First-principles data

According to PBE, PtAuSn8 in C222 (remark: doubtful) has a density of states within about 0.2 eV of the Fermi level of 0.441 states/eV per atom. At the PW91 level, the (110) facet of NbC (niobium carbide) in F$\bar{4}$3m (film thickness 5.1 Å) shows a density of states within about 0.2 eV of the Fermi level of 0.559 states/eV per atom. At the PBE level, the (001) facet of bcc Nb (film thickness 16.5 Å) shows a density of states within about 0.2 eV of the Fermi level of 1.275 states/eV per atom. According to PBE, GaAl intermetallic in R$\bar{3}$m has a density of states within about 0.2 eV of the Fermi level of 0.408 states/eV per atom and a mean Fermi velocity of 14.17 10⁵ m/s. At the PBE level, the (010) facet of VNbS$_{4}$ (vanadium niobium sulfide) in Cmmm (film thickness 16.6 Å) shows a density of states within about 0.2 eV of the Fermi level of 0.612 states/eV per atom. According to LDA, the (001) facet of CoAl$_{4}$ intermetallic in I4/m (film thickness 5.7 Å) (remark: doubtful) has a density of states within about 0.2 eV of the Fermi level of 0.987 states/eV per atom. At the PBE level, the (10$\bar{1}$0) facet of TaMoN$_{2}$ (tantalum molybdenum nitride) in P$\bar{3}$m1 (film thickness 5.0 Å) (remark: doubtful) shows a density of states within about 0.2 eV of the Fermi level of 0.360 states/eV per atom. According to r²SCAN+rVV10, the (110) facet of L10 PdPt (film thickness 17.5 Å) has a density of states within about 0.2 eV of the Fermi level of 1.769 states/eV per atom.